Calculated properties

Hf5CuSb3 (space group P63/mcm), Si substituting for Sb, 1 in 12; r2SCAN; density of states within about 0.4 eV of the Fermi level: 0.522 states/eV per atom
PbGeI4 (space group C2/m), sheet, 4 layers; TM; ionization potential: 6.03 eV